First-principles data

When monolayer GeSe (SnS type) (with -2% strain applied along zigzag at constant armchair lattice parameter, initialized polar and then relaxed) is calculated with r2SCAN+rVV10 (remark: not checked against measurements), the lattice constant along the armchair direction is 4.616 angstrom, the a_zigzag is 3.697 angstrom, the separation of the two outermost atomic planes is 2.59 angstrom, the metal off-centring along the armchair axis is 0.566 angstrom, the 2D normal stress along the armchair axis (tension positive, compression negative) is -0.46 N/m and the stress along the zig-zag direction (2D, positive for tension) is -1.04 N/m.
When an O atom (neighbours Ga at 1.89 Å (which has 4 O), Ga at 1.98 Å (4 O), In at 2.15 Å (5 O), In at 2.39 Å (6 O); 2.85 Å from the defect) at an O vacancy (charge +1; the missing O was bonded to 1 In, 2 Ga and 1 Zn; nearest metals Ga at 1.8 Å, In at 2.3 Å, Zn at 2.7 Å, Ga at 2.8 Å and Zn at 3.2 Å) in amorphous In-Ga-Zn oxide (In:Ga:Zn = 1:4:1) is calculated with HSE06 on r2SCAN geometries (remark: not checked against measurements; a learned potential made the glass; this form is never the stable one in HSE06), the ¹⁷O isotropic hyperfine coupling constant is -97.0 MHz, the ¹⁷O hyperfine coupling Axx (smallest-magnitude principal value) is -83.0 MHz, the ¹⁷O hyperfine principal value (intermediate in magnitude) is -83.0 MHz and the ¹⁷O hyperfine tensor eigenvalue of greatest magnitude is -124 MHz.